Calculated properties

Compound; Symmetry; Case; Functional; Remark; ⁴⁷Ti quadrupolar coupling constant [MHz]; η_EFG
rutile titania; P4₂/mnm; vacant oxygen site, charge 0, spin 1, about C1 symmetry, nucleus: Ti with 6 O at 1.98 to 2.05 Å, 5.45 Å from the atom with the most spin; HSE06 hybrid DFT; not checked against measurements; 33.9; 0.16